Simulation summary

Tricarbonyl(trimethylenemethane)ruthenium adsorbed on a full inhibitor layer of bis(dimethylamino)dimethylsilane (bound by SiMe2(NMe2)2 + H* → SiC4H12N* + C2H7N; 1.8 per nm²), less one molecule per cell, on amorphous Al2O3 with 7.2×10¹⁴ OH/cm² (1.11 nm² cell) was studied in transition-state theory on ωB97M-V//r²SCAN+rVV10 (remark: not checked against measurements; one patch of a glass that a learned potential made; the slab has a lower form; with estimated vibrations), where its Arrhenius activation energy for molecular desorption (250 °C) equals 0.76 eV, its base-10 logarithm of the rate constant for desorption of the intact molecule in s⁻¹ at 150 °C equals 8.5, its base-10 logarithm of the rate constant for desorption of the intact molecule in s⁻¹ at 250 °C equals 10.2 and its base-10 logarithm of the rate constant for desorption of the intact molecule in s⁻¹ at 350 °C equals 11.4.
Within transition-state theory on optB88-vdW//r²SCAN+rVV10, tricarbonyl(2,3-dimethylbutadiene)ruthenium adsorbed on a full inhibitor layer of acetic acid (bound by AcOH → C2H3O2* + ½ H2; 5.6 per nm²), less one molecule per cell, on clean (100)-oriented TiN surface (1.78 nm² cell) (remark: not checked against measurements; with estimated vibrations) is found to have an Arrhenius activation energy for molecular desorption (250 °C) of 1.33 eV, a base-10 logarithm of the rate constant for desorption of the intact molecule in s⁻¹ at 150 °C of 4.4, a base-10 logarithm of the rate constant for desorption of the intact molecule in s⁻¹ at 250 °C of 7.4 and a base-10 logarithm of the rate constant for desorption of the intact molecule in s⁻¹ at 350 °C of 9.5.
Within transition-state theory on HSE06-D3(BJ)//r²SCAN+rVV10, tetrakis(dimethylamido)hafnium adsorbed on a full inhibitor layer of dichlorodimethylsilane (bound by SiMe2Cl2 + H* → SiC2H6Cl* + HCl; 2.6 per nm²), less one molecule per cell, on a-Si3N4 with 4.3 NH2/nm² and 4.3 NH/nm² (1.16 nm² cell) (remark: not checked against measurements; one patch of a glass that a learned potential made; the slab has a lower form; with estimated vibrations) is found to have an Arrhenius activation energy for molecular desorption (250 °C) of 0.86 eV, a base-10 logarithm of the rate constant for desorption of the intact molecule in s⁻¹ at 150 °C of 8.8, a base-10 logarithm of the rate constant for desorption of the intact molecule in s⁻¹ at 250 °C of 10.8 and a base-10 logarithm of the rate constant for desorption of the intact molecule in s⁻¹ at 350 °C of 12.1.
Within transition-state theory on optB88-vdW//r²SCAN+rVV10, (cyclopentadienyl)tris(dimethylamido)hafnium adsorbed on a full inhibitor layer of butanethiol (bound by BuSH + OH* → C4H9S* + H2O; 3.3 per nm²), less one molecule per cell, on amorphous HfO2 with 6.7×10¹⁴ OH/cm² (1.19 nm² cell) (remark: not checked against measurements; one patch of a glass that a learned potential made; with estimated vibrations) is found to have an Arrhenius activation energy for molecular desorption (250 °C) of 0.97 eV, a base-10 logarithm of the rate constant for desorption of the intact molecule in s⁻¹ at 150 °C of 7.6, a base-10 logarithm of the rate constant for desorption of the intact molecule in s⁻¹ at 250 °C of 9.8 and a base-10 logarithm of the rate constant for desorption of the intact molecule in s⁻¹ at 350 °C of 11.3.
Within transition-state theory on ωB97M-V//r²SCAN+rVV10, (cyclopentadienyl)trimethoxohafnium adsorbed on a full inhibitor layer of bis(dimethylamino)dimethylsilane (bound by SiMe2(NMe2)2 + H* → SiC4H12N* + C2H7N; 2.1 per nm²), less one molecule per cell, on amorphous SiO2 with 4.1 OH per nm² (1.45 nm² cell) (remark: not checked against measurements; one patch of a glass that a learned potential made; the reference layer relaxed to a lower form; the slab has a lower form; with estimated vibrations) is found to have an Arrhenius activation energy for molecular desorption (250 °C) of 0.87 eV, a base-10 logarithm of the rate constant for desorption of the intact molecule in s⁻¹ at 150 °C of 8.0, a base-10 logarithm of the rate constant for desorption of the intact molecule in s⁻¹ at 250 °C of 10.0 and a base-10 logarithm of the rate constant for desorption of the intact molecule in s⁻¹ at 350 °C of 11.3.
Tetrakis(dimethylamido)hafnium adsorbed on a full inhibitor layer of p-toluidine (bound by toluidine → C7H8N* + ½ H2; 2.0 per nm²), less one molecule per cell, on clean W(110) surface (1.48 nm² cell) was studied in transition-state theory on r²SCAN+rVV10 (remark: not checked against measurements; with estimated vibrations), where its Arrhenius activation energy for molecular desorption (250 °C) equals 1.24 eV, its log10(ν_des / s⁻¹) for desorption of the intact molecule at 250 °C equals 23.7, its base-10 logarithm of the rate constant for desorption of the intact molecule in s⁻¹ at 150 °C equals 8.9 and its base-10 logarithm of the rate constant for desorption of the intact molecule in s⁻¹ at 250 °C equals 11.8.
Within transition-state theory on r²SCAN+rVV10, tetrakis(dimethylamido)hafnium adsorbed on a full inhibitor layer of benzotriazole (bound by benzotriazole → C6H5N3*; 1.9 per nm²), less one molecule per cell, on clean Ru(0001) surface (1.57 nm² cell) (remark: not checked against measurements; with estimated vibrations) is found to have an Arrhenius activation energy for molecular desorption (250 °C) of 2.70 eV, a log10(ν_des / s⁻¹) for desorption of the intact molecule at 250 °C of 23.6, a base-10 logarithm of the rate constant for desorption of the intact molecule in s⁻¹ at 150 °C of -8.6, a base-10 logarithm of the rate constant for desorption of the intact molecule in s⁻¹ at 250 °C of -2.4 and a base-10 logarithm of the rate constant for desorption of the intact molecule in s⁻¹ at 350 °C of 1.7.
Within transition-state theory on rev-vdW-DF2//r²SCAN+rVV10, dicarbonyl(cyclopentadienyl)(ethyl)ruthenium adsorbed on Cu2O(100) model of the Cu native oxide, with 5.6 bridging OH sites per nm² (1.43 nm² cell) (remark: not checked against measurements) is found to have an Arrhenius activation energy for molecular desorption (250 °C) of 0.54 eV, a base-10 logarithm of the rate constant for desorption of the intact molecule in s⁻¹ at 150 °C of 11.2 and a base-10 logarithm of the rate constant for desorption of the intact molecule in s⁻¹ at 250 °C of 12.5.